Calculated properties

Task: estimate the mBEEF result for a neutral Al monovacancy (V_{Al}) (next to 4 N) in Al5N4As (Cm) (30-atom host supercell, chemical potentials taken from the elemental phases) (remark: doubtful: it includes the strain energy of another functional's geometry).
Answer: E_f 5.66 eV